r²SCAN+rVV10 predicts that Pb₂Sb₂Te₅ in P3̄m1, trigonal has an electron effective mass m* of 0.28 m_e.

r2SCAN predicts that Rb₄LiCu₃F₁₂ in I4/mmm, tetragonal has an electron effective mass m* of 0.76 m_e.

r²SCAN+rVV10 predicts that Na₃BiPu₂Te₆ in C2/m, monoclinic has an electron effective mass m* of 25.00 m_e.

r²SCAN+rVV10 gives K6SrBr8 in Fm-3m an electron effective mass m* of 0.40 m_e.

r2SCAN predicts that K2NaH2Cl in P4/mmm has an electron effective mass m* of 0.48 m_e.

r2SCAN gives Na₃Li₂SbO₅ in C2/m, monoclinic an electron effective mass m* of 0.44 m_e.

r2SCAN predicts that KBPO₄F in Cc, monoclinic has an electron effective mass m* of 0.57 m_e.

r²SCAN+rVV10 predicts that C11H12N2O2 in P21 has an electron effective mass m* of 4.50 m_e.